First-principles data

Crystal  Case  Functional  Remark  Shortest edge of the pseudocubic cell [Å]  Middle edge of the pseudocubic cell [Å]  Longest edge of the pseudocubic cell [Å]
tetragonal (P42/nmc) ZrO2 with Pb on 9.38% of the cation sites and compensating vacancies on 4.69% of the O sites  stress-free, one quasi-random Zr29Pb3O61 cell  r2SCAN+rVV10  not checked against measurements; the tetragonal cell is distorted, and is tetragonal only on average  5.133  5.135  5.198